First-principles data

| crystal | space group | system | measured | theory | calculated band gap [eV] |
|---|---|---|---|---|---|
| Mn2NiO8 | P-3 | sheet, 1 layer | - | LDA+U+SOC | 1.4 |
| LaCrOSe2 | C2/m, no. 12 | - | - | r2SCAN | 0.0 |
| TeO2 | Fdd2, no. 43 | - | TeO2 (amorphous): optical gap = 3.79 eV (bulk glass) | HSE06 | 4.5 |
| ScNiP | Pnma | (001) surface, 3.5 Å film | - | PBEsol+DMFT | 0.0 |